DFT results

Mo solute at the fcc Ir Σ5 (001) twist grain boundary, area per solute atom of 0.74 nm²; RPBE (remark: the same calculation in r2SCAN missed its lab check); minimum segregation energy over all sites, relative to a substitutional site in bulk Ir (negative if bound) -0.18 eV